Calculated properties

VTaMoIr (F-43m); PET-OMat-S (machine-learned potential); lowest optical phonon frequency at Γ (imaginary shown as negative): 139.8 cm⁻¹
RuNiAl2 (P4/mmm); DFT-PBEsol; lowest optical phonon frequency at Γ (imaginary shown as negative): 166.7 cm⁻¹
Pt6CoSi7 (P4/mmm); MACE-MPA-0 (machine-learned potential) (remark: doubtful: it relaxed to a cell whose proportions differ from the given one's by over 8%); lowest optical phonon frequency at Γ (imaginary shown as negative): -75.36 cm⁻¹
Pb3HgSSe3 (Cm); DFT (LDA); lowest optical phonon frequency at Γ (imaginary shown as negative): 29.44 cm⁻¹
Fe7Ge (Fm-3m); SevenNet-l3i5 (machine-learned potential); lowest optical phonon frequency at Γ (imaginary shown as negative): 85.33 cm⁻¹
Ba2Cu6In (P-3m1); DFT-PBEsol; lowest optical phonon frequency at Γ (imaginary shown as negative): 62.80 cm⁻¹; spectral reflectance at 589 nm: 62.53 %; RI at 589 nm: 2.158; imaginary part of the refractive index at 589 nm: 3.614; RI at 193 nm: 1.054; imaginary part of the refractive index at 193 nm: 1.526
oxammite (C2H10N2O5), at a pressure of 4 GPa; r2SCAN+D3(BJ); lowest optical phonon frequency at Γ (imaginary shown as negative): 71.22 cm⁻¹
K2TeBr4I2 (C2/m); PET-MAD-S 1.6+D3(BJ) (machine-learned potential); lowest optical phonon frequency at Γ (imaginary shown as negative): 29.40 cm⁻¹
Fe3Ir (P63/mmc); MACE-MPA-0 (machine-learned potential); lowest optical phonon frequency at Γ (imaginary shown as negative): 62.79 cm⁻¹
YLuIn2Al4 (P4/mmm); DFT-HSE06; lowest optical phonon frequency at Γ (imaginary shown as negative): 82.20 cm⁻¹
Ta2Mo5 (C2/m); DFT-PBEsol; lowest optical phonon frequency at Γ (imaginary shown as negative): 111.5 cm⁻¹
MgSc3Ni2 (P4/mmm); PET-OMat-S (machine-learned potential); lowest optical phonon frequency at Γ (imaginary shown as negative): 86.33 cm⁻¹
Ti2W3Ni (C2); MACE-MPA-0 (machine-learned potential) (remark: doubtful); lowest optical phonon frequency at Γ (imaginary shown as negative): 40.64 cm⁻¹
TiVNbN3 (P3m1); MACE-MPA-0 (machine-learned potential); lowest optical phonon frequency at Γ (imaginary shown as negative): 121.1 cm⁻¹
Li4IrO4 (I4/m); HISS (remark: not the ground state); lowest optical phonon frequency at Γ (imaginary shown as negative): 190.8 cm⁻¹
Ag3TlGa2Te6 (I-4); PET-OMAD-S (machine-learned potential); lowest optical phonon frequency at Γ (imaginary shown as negative): 26.18 cm⁻¹
Ba2SnBi2 (Immm); MACE-MPA-0 (machine-learned potential); lowest optical phonon frequency at Γ (imaginary shown as negative): 34.58 cm⁻¹
Cr3As2O8 (P-1); DFT-PBEsol (remark: not the ground state); lowest optical phonon frequency at Γ (imaginary shown as negative): 98.01 cm⁻¹
Zn2Pb2SSe2Te (Amm2); MACE-MPA-0 (machine-learned potential); lowest optical phonon frequency at Γ (imaginary shown as negative): 15.77 cm⁻¹
C20H14N2O8 (P-1), at a pressure of 4 GPa; rVV10; lowest optical phonon frequency at Γ (imaginary shown as negative): 57.41 cm⁻¹
Pd8Ge (I4/mmm); PET-MAD-S 1.6 (machine-learned potential); lowest optical phonon frequency at Γ (imaginary shown as negative): 82.70 cm⁻¹
ZrMoSi (P-62m); DFT-PBEsol; lowest optical phonon frequency at Γ (imaginary shown as negative): 119.7 cm⁻¹
Sc8Ru2ZnCd (I4/mmm); PET-OMat-S (machine-learned potential); lowest optical phonon frequency at Γ (imaginary shown as negative): 68.91 cm⁻¹
LaAu2PdGa2 (P-3m1); PET-OMat-S (machine-learned potential); lowest optical phonon frequency at Γ (imaginary shown as negative): 51.69 cm⁻¹